First-principles data

interstitial H solute at the symmetric tilt grain boundary of θ-CuAl₂ with boundary plane (101) and tilt axis [010], most stable interstitial site, one solute atom per 0.92 nm²
functional: r2SCAN
remark: not checked against measurements; a lower structure of the clean boundary exists
segregation energy, E_seg, with the solute at an interstitial site in bulk CuAl₂ as reference (negative for attraction): -0.14 eV